DFT results

Compound  System  Method  Remark  C_Q (e²qQ/h) of ¹⁷O [MHz]
InGaZnO$_{4}$ quenched into the amorphous state at 270 K ps⁻¹  O atom (bonded to 1 In and 2 Zn at 1.89 to 2.09 Å), pristine structure from quench run 2  r²SCAN with semicore states  such values missed their lab check; a learned potential made the glass  1.73